{"formula": "Sn on Ga's site with added F near the interface of amorphous Al2O3 on amorphous InGaZnO4", "case": "2.5 Å into the amorphous InGaZnO4 from interface 1", "xc": "r2SCAN", "remark": "one site in one model; includes a wider rearrangement of the stack; not checked against measurements", "Eb (positive if bound) vs. interstitial F 6.3 Å into amorphous InGaZnO4, EF at the valence band maximum of amorphous InGaZnO4 [eV]": 0.40}
{"formula": "the reaction AlCpCl* → Al(Cp)* + Cl* on Al/Cu-terminated η2-CuAl(001) (axes b < c < a)", "xc": "rev-vdW-DF2", "length of the breaking Al-Cl bond in the transition state [angstrom]": 5.23, "modulus of the imaginary harmonic frequency of the transition structure on a rigid slab [cm-1]": 28, "total net Bader charge of the adsorbed species in the TS geometry [e]": -0.27, "zero-point vibrational energy correction to the forward reaction barrier [eV]": 0.00}
{"formula": "gaseous Hf(allyl)(NMe2)3", "case": "name: (allyl)tris(dimethylamido)hafnium", "xc": "B2GP-PLYP-D3(BJ)//ωB97X-D3(BJ)", "remark": "not checked against measurements", "ionization energy without geometry relaxation [eV]": 7.24, "AIE [eV]": 6.62, "EA_ad [eV]": -0.01, "vertical photodetachment energy of the anion [eV]": 0.78}
{"formula": "SiIN(CH3)2(ads) → SiN(CH3)2(ads) + I(ads) on Ti5Si3(0001) with mixed Si/Ti termination", "xc": "RPBE//rev-vdW-DF2", "remark": "the program warned about an electronic state", "reaction barrier measured from the adsorbed reactant [eV]": 0.87}
{"formula": "pristine monoclinic HfO2(001)", "case": "N atom (bonded to 2 C and Si, and to Hf of the surface) of intact adsorbed SiMe3(NMe2), surface coverage 0.95 nm⁻²", "xc": "r²SCAN on r²SCAN+rVV10 geometries", "remark": "the surface is metastable, as it has a lower form; a bond of the surface opens", "Q_Bader of N (ground state) [e]": -1.46, "final-state partial charge on N from Bader analysis, including the charge of the core hole [e]": -1.30, "Bader electrons gained by the adsorbate upon core-hole creation (overestimates the charge transfer)": 0.18}
{"formula": "isolated In adatom at the B-type step (triangular microfacet) on Al(111)", "xc": "PBEsol", "remark": "the same calculation in r2SCAN+rVV10 missed its lab check on metal adatoms", "adatom binding energy at the foot of the step, relative to the free atom (negative if bound) [eV]": -2.915}
{"formula": "zinc-blende InP", "sg": "F-43m", "case": "P self-interstitial (P_{i}), charge +1, Cs symmetry, local vibrational mode: the 2nd highest of 7 found about its light atoms", "xc": "RPBE at r²SCAN's lattice", "vibrational wavenumber in the harmonic approximation using a cell with 64 sites and a single k point [cm-1]": 394}
{"formula": "hydroxylated (001) surface of anatase TiO2 with 4.7 terminal OH groups per nm²", "case": "Mo atom (bonded to O and 4 Cl, and to O of the surface) of intact adsorbed MoOCl4, surface coverage 0.78 nm⁻²", "xc": "r²SCAN ΔSCF on r²SCAN+rVV10 geometries", "remark": "its lab check passed, but had no case like this; the real surface's full reconstruction is left out; its calibration, in a metal, may not carry over; less sure, as electrons probably drifted into a level that the hole pulls down; functionals disagree widely; less sure for a transition metal in a compound", "BE(Mo 3d5/2) relative to E_vac of the surface prior to adsorption (single-line experimental calibration) [eV]": 238.78}
{"formula": "hydroxylated (-111) surface of monoclinic ZrO2 with 4.5 bridging OH groups per nm²", "case": "I atom (bonded to Hf, and to Zr of the surface; accepting an H bond from O; one of 2 alike) of intact adsorbed HfI4, surface coverage 0.75 nm⁻²", "xc": "HSE06 ΔSCF on r²SCAN+rVV10 geometries", "remark": "not checked against measurements; a bond of the surface opens", "I 3d5/2 core-electron binding energy shift (ΔCEBE) relative to I bound to Hf in an isolated HfI4 molecule [eV]": -2.32}
{"formula": "amorphous In-Ga-Zn-O (In:Ga:Zn = 1:2:1)", "case": "O atom (bonded to 1 In, 2 Ga and 1 Zn at 1.88 to 2.22 Å), defect-free, melt-quenched sample 8", "xc": "HSE06 on r²SCAN geometries", "remark": "such values missed their lab check; a learned potential made the glass", "¹⁷O NMR quadrupolar coupling parameter C_Q [MHz]": 2.28}
{"formula": "amorphous In-Ga-Zn-O (In:Ga:Zn = 1:1:4)", "case": "Zn atom (bonded to 4 O; 3.87 Å from the defect) at an O vacancy holding one H (charge -1; as H on metal; the missing O was bonded to 1 In and 3 Zn; nearest metals Zn at 1.7 Å, Zn at 1.9 Å, Zn at 2.0 Å, In at 2.4 Å and Zn at 3.6 Å)", "xc": "r2SCAN", "remark": "such values missed their lab check; a learned potential made the glass; it may ionize in a larger cell; metals trap two of the electrons, and in HSE06 such forms are almost never as stable as charge +1; includes a lasting rearrangement of the glass", "⁶⁷Zn quadrupole coupling constant (C_Q) [MHz]": -24.8, "electric field gradient asymmetry parameter": 0.57}
{"formula": "*CH3CH2I → *CH3CHI + *H on Ru(0001) predosed with iodine to 4.9 atoms nm⁻²", "case": "surface cell area 1.02 nm²", "xc": "harmonic transition-state theory on RPBE//rev-vdW-DF2", "remark": "any barrier to entering the layer is left out", "base-10 logarithm of the reaction probability per incident gas molecule at 300 °C, if not blocked by the layer": -20.8}